DFT results

With DFT (r2SCAN), we obtain for Zn3InGaN4 (C2) a calculated Eg^dir of 0.80 eV.
Calculations on KBaRuH6 (I-4m2, no. 119) with hybrid DFT (HSE06) yield a calculated Eg^dir of 2.14 eV.
Calculations on RbLuSb2O7 (Ima2, no. 46) with DFT (r2SCAN) yield a calculated Eg^dir of 2.50 eV.
Calculations on ZnPtS2 (P2/m, no. 10) (nonmagnetic calculation) with r²SCAN+rVV10 yield a calculated Eg^dir of 1.23 eV.
Calculations on RbMgNbO4 (Pna2_1, no. 33) with hybrid DFT (HSE06) yield a calculated Eg^dir of 5.92 eV.
Calculations on Bi2ZnZrO6 (P2_1/c, no. 14) with r²SCAN+rVV10 yield a calculated Eg^dir of 3.39 eV.
Calculations on LaMn3AlN4 (P4_2/m, no. 84) with hybrid DFT (HSE06) yield a calculated Eg^dir of 0.98 eV and a volumetric mass density of 5.71 g/cm^3.
With hybrid DFT (HSE06), we obtain for Cs4InSn2Bi (C2/c, no. 15) a calculated Eg^dir of 0.93 eV and a calculated band gap in the presence of spin-orbit coupling of 0.93 eV.
Calculations on SrInO2(NO2) (P2_1/m, no. 11) with DFT (r2SCAN) yield a calculated Eg^dir of 2.35 eV.
Calculations on LiAl2SiB6O13(OH)3 (Cm, no. 8) with hybrid DFT (HSE06) yield a calculated Eg^dir of 7.73 eV.
Calculations on Ba6Ni5O15 (R32, no. 155) with r²SCAN+U yield a calculated Eg^dir of 1.46 eV.
With hybrid DFT (HSE06), we obtain for Si5C2F12 (P-43m, no. 215) a calculated Eg^dir of 7.85 eV.